DFT results

| compound | case | theory | remark | result |
|---|---|---|---|---|
| reaction Al(CH3CH(CH2)CH3)(EtCp)* → Al(EtCp)* + CH3CH(CH2)CH3* on Al-terminated Ni2Al3(10-11) | - | optB88-vdW//rev-vdW-DF2 | this method puts whole depositions too far uphill; an adsorbate's ring lies on the surface, and has nearly left its metal | reaction energy relative to isolated adsorbed species, without coadsorbate interactions -0.33 eV |
| (0001) surface of GaN with an F : top-Ga ratio of 3 : 4 | ligand transfer F* + SiCl2(CH3)2 → Cl* + SiFCl(CH3)2, which hands Cl to a top Ga atom (originally bonded to 3 N and 3 F), periodic surface cell, 1.40 nm² in area | r2SCAN+rVV10 | not checked against measurements; the polar slab has an unscreened field | net reaction energy including product desorption, relative to the separated reactants, for the lowest-energy surface form found -0.92 eV |
| otherwise H-terminated Ge(110) | reaction SnH3* + H* → SnH2* + H2(g) (elimination from an adsorbed fragment; the group's H leaves with the other site's H) at two bonded surface atoms (Ge-SnH3 and Ge-H), slab model with a 1.36 nm² lateral cell | HSE06-D3(BJ)//r2SCAN+rVV10 | not checked against measurements | reaction energy to the separated products 1.29 eV; pre-desorption reaction energy (to adsorbed products) 1.19 eV; desorption energy of the gaseous product 0.10 eV |
| amorphous phase of As$_{2}$Se$_{3}$ | reaction Se-Se + H2 → Se-H + H-Se of one molecule with one Se-Se bond, lowest obtained in a survey of bonds of the same type | PBE0-D3(BJ) on r2SCAN+rVV10 geometries | the same calculation in r2SCAN+rVV10 missed its lab check on reaction energies; a learned potential made the glass | reaction energy ΔE referenced to the isolated molecule and the bare glass, negative if favorable -0.11 eV |